First-principles data

nickel monoaluminide [C2/m, no. 12] was studied in r²SCAN, where its L* value equals 76, its a* equals 1, its colour coordinate b* equals 12 and its chroma in the CIE L*a*b* colour space equals 12.
Within r²SCAN, the Hf-V-Ir compound Hf₄VIr₃ [I4/mmm, no. 139] is found to have a L* value of 78, an a* of -1, a colour coordinate b* of 0.00 and a chroma in the CIE L*a*b* colour space of 1.
Within r²SCAN, the Y-Pd-Sn compound Y₃Pd₂Sn₃ [Cmcm, no. 63] is found to have a L* value of 73, an a* of -1, a colour coordinate b* of 2 and a chroma in the CIE L*a*b* colour space of 3.
Within r²SCAN, the tantalum germanide TaGe [Immm, no. 71] is found to have a L* value of 76, an a* of 4, a colour coordinate b* of 4 and a chroma in the CIE L*a*b* colour space of 5.